DFT results

## Fr4Ca3Br10 in I4/mmm, #139
r2SCAN+rVV10 results
distance to the convex hull: 2 meV/atom
mass density: 4.60 g/cm3
formation energy with SOC: -2.205 eV/atom

## LaYPt4Sn2 in P-6m2, #187
r2SCAN results
worst-axis ρ0λ: 26.0 ×10⁻¹⁶ Ω m²

## B2O3 in R-3c
r2SCAN+rVV10 results
in-plane (ab) electron effective mass: 0.57 m0
me* along c: 1.3 m0

## Nb2Pd8Ga in Immm, #71
r2SCAN results
R at λ = 450 nm: 62 %
R at λ = 550 nm: 58 %
R at λ = 633 nm: 60 %
R at λ = 650 nm: 60 %